Simulation summary

CuMg23Cd7GaO32 (space group Cm, #8) by r2SCANh → magnetic moment 0.00 μB per atom